First-principles data

## CH$_{3}$C(CH$_{2}$)(CH$_{3}$)NH$_{2}$_ads on copper (111)
rev-vdW-DF2 results
shortest bond from adsorbate C to surface Cu: 2.02 Å
shortest bond from adsorbate N to surface Cu: 2.09 Å
longest C-C bond length within the adsorbate: 1.54 Å
C-N bond length within the adsorbate: 1.50 Å